When monoclinic Ag1 Ru5 W4 in C2/m, No. 12 is calculated with PET-MAD-S 1.6 (machine-learned potential), the shear modulus (Hill average) is 111.6 GPa, the Young's modulus (Hill average) is 294.5 GPa, the Poisson's ratio (Hill average) is 0.319, the longitudinal speed of sound in a polycrystal is 5.255 km/s, the transverse speed of sound in a polycrystal is 2.708 km/s and the elastic Debye temperature is 368.4 K. We ran SevenNet-l3i5 (machine-learned potential) on TiFeN in P4/nmm and found that its shear modulus (Hill average) is 109.1 GPa, its Young's modulus (Hill average) is 274.5 GPa, its elastic constant C11 is 387.2 GPa, its elastic constant C12 is 188.2 GPa, its elastic constant C13 is 109.4 GPa and its elastic constant C33 is 218.7 GPa. When trigonal O6 Th2 Zr1 in P-3m1, No. 164 is calculated with MACE-MPA-0 (machine-learned potential), the shear modulus (Hill average) is 87.69 GPa, the Young's modulus (Hill average) is 230.6 GPa, the elastic constant C11 is 306.9 GPa, the elastic constant C12 is 143.1 GPa, the elastic constant C13 is 165.6 GPa and the elastic constant C33 is 303.3 GPa. When tetragonal Ba1 Ge1 In4 Si2 in P4/mmm, No. 123 is calculated with SevenNet-0 (machine-learned potential), the shear modulus (Hill average) is 5.64 GPa, the Young's modulus (Hill average) is 16.14 GPa, the elastic constant C11 is 48.78 GPa, the elastic constant C12 is 31.69 GPa, the elastic constant C13 is 35.99 GPa and the elastic constant C33 is 50.41 GPa.